{"compound": "Pt4NiBa2Ge3", "space_group": "P-4m2", "method": "r²SCAN", "Ni NQCC (absolute value) [MHz]": 4.55, "highest nuclear quadrupole resonance frequency of nickel [MHz]": 2.31}
{"compound": "Ni2MgSc2", "space_group": "P4/mbm", "method": "r²SCAN", "Mg NQCC (absolute value) [MHz]": 9.23, "highest nuclear quadrupole resonance frequency of magnesium [MHz]": 2.77, "electric field gradient V_zz at Ni [×10²¹ V/m²]": 3.54, "(V_xx − V_yy)/V_zz at the Ni site": 0.58, "Ni NQCC (absolute value) [MHz]": 13.9, "highest nuclear quadrupole resonance frequency of nickel [MHz]": 7.31}
{"compound": "InCeBa3S6", "space_group": "R-3c", "method": "r2SCAN+rVV10", "In NQCC (absolute value) [MHz]": 36.4, "highest nuclear quadrupole resonance frequency of indium [MHz]": 6.06, "electric field gradient V_zz at S [×10²¹ V/m²]": 5.25, "(V_xx − V_yy)/V_zz at the S site": 0.16, "S NQCC (absolute value) [MHz]": 8.81, "highest nuclear quadrupole resonance frequency of sulfur [MHz]": 4.42}
{"compound": "Sn4Ag3ScSr2", "space_group": "P-4m2", "method": "r²SCAN", "Sc NQCC (absolute value) [MHz]": 5.88, "highest nuclear quadrupole resonance frequency of scandium [MHz]": 1.26}
{"compound": "Cu2Al2Se3S", "space_group": "C2", "method": "r²SCAN", "Al NQCC (absolute value) [MHz]": 1.02, "highest nuclear quadrupole resonance frequency of aluminum [MHz]": 0.303, "electric field gradient V_zz at S [×10²¹ V/m²]": -4.05, "(V_xx − V_yy)/V_zz at the S site": 0.91, "S NQCC (absolute value) [MHz]": 6.80, "highest nuclear quadrupole resonance frequency of sulfur [MHz]": 3.83}
{"compound": "LaCuS2O8", "space_group": "P-3m1", "method": "r²SCAN", "Cu NQCC (absolute value) [MHz]": 1.72, "highest nuclear quadrupole resonance frequency of copper [MHz]": 0.859, "electric field gradient V_zz at S [×10²¹ V/m²]": 0.73, "(V_xx − V_yy)/V_zz at the S site": 0.00, "S NQCC (absolute value) [MHz]": 1.23, "highest nuclear quadrupole resonance frequency of sulfur [MHz]": 0.613}
{"compound": "CuNi4La2P3", "space_group": "P-4m2", "method": "r²SCAN", "Cu NQCC (absolute value) [MHz]": 18.4, "highest nuclear quadrupole resonance frequency of copper [MHz]": 9.22}
{"compound": "Ru2LaCaSi2", "space_group": "P4mm", "method": "r²SCAN", "La NQCC (absolute value) [MHz]": 27.6, "highest nuclear quadrupole resonance frequency of lanthanum [MHz]": 5.92, "electric field gradient V_zz at Ru [×10²¹ V/m²]": 7.09, "(V_xx − V_yy)/V_zz at the Ru site": 0.35, "Ru NQCC (absolute value) [MHz]": 78.8, "highest nuclear quadrupole resonance frequency of ruthenium [MHz]": 23.1}
{"compound": "ReNa2N3", "space_group": "Cmc2_1", "method": "r²SCAN", "Re NQCC (absolute value) [MHz]": 844, "highest nuclear quadrupole resonance frequency of rhenium [MHz]": 246}
{"compound": "AlZn2Pd", "space_group": "P6_3/mmc", "method": "r²SCAN", "Zn NQCC (absolute value) [MHz]": 8.18, "highest nuclear quadrupole resonance frequency of zinc [MHz]": 2.45, "electric field gradient V_zz at Al [×10²¹ V/m²]": 5.20, "(V_xx − V_yy)/V_zz at the Al site": 0.00, "Al NQCC (absolute value) [MHz]": 18.4, "highest nuclear quadrupole resonance frequency of aluminum [MHz]": 5.53}
{"compound": "BiAgFr2", "space_group": "Cmcm", "method": "r2SCAN+rVV10", "Bi NQCC (absolute value) [MHz]": 233, "highest nuclear quadrupole resonance frequency of bismuth [MHz]": 36.9}
{"compound": "BaGeO2S", "space_group": "Cmcm", "method": "r²SCAN", "Ge NQCC (absolute value) [MHz]": 17.7, "highest nuclear quadrupole resonance frequency of germanium [MHz]": 2.88, "electric field gradient V_zz at O [×10²¹ V/m²]": -7.56, "(V_xx − V_yy)/V_zz at the O site": 0.83, "O NQCC (absolute value) [MHz]": 4.68, "highest nuclear quadrupole resonance frequency of oxygen [MHz]": 1.27}